Calculated properties

| Crystal | System | Theory | Remark | Result |
|---|---|---|---|---|
| α-cristobalite SiO2(101) with 4.9 single Si-OH groups per nm² | reaction O-H* + SiMe3(NMe2) + MeNH2 → O-SiMe3* + HNMe2 + MeNH2 (first ligand exchange), surface cell area 1.63 nm² | r2SCAN+rVV10 | this method missed its lab check on barriers; a higher saddle may lie on the way; a lower path may exist | activation energy from the adsorbed state 1.09 eV; ΔETS with reactants at infinite separation as reference -0.72 eV; reverse barrier from the adsorbed products 0.79 eV |
| Si(100)-(2×1), with one H on each dimer atom | reaction Si-H* + Hf(MeCp)2Me(OMe) → Si-Me* + HfH(MeCp)2(OMe) (Hf(MeCp)2Me(OMe) = methoxo(methyl)bis(methylcyclopentadienyl)hafnium), 1.18 nm² cell | r2SCAN+rVV10 | this method missed its lab check on barriers | activation barrier from the adsorbed state 1.41 eV; ΔE‡ relative to the separated reactants 0.74 eV |